First-principles data

Task: estimate the DFT-LDA result for HfO₂ (polar orthorhombic, No. 29) doped with Lu and Ta on 6.25% and 6.25% of the cation sites respectively (stress-free, one Hf₂₈Lu₂Ta₂O₆₄ SQS, monodomain, 1 = long axis, 3 = polarization direction with fluorite as the nonpolar reference) (remark: not checked against measurements).
Answer: piezoelectric stress coefficient e33 -1.45 C/m², piezoelectric stress coefficient e31 -1.31 C/m², piezoelectric stress coefficient e32 -1.34 C/m², piezoelectric stress coefficient e15 -0.16 C/m² and piezoelectric stress coefficient e24 0.73 C/m²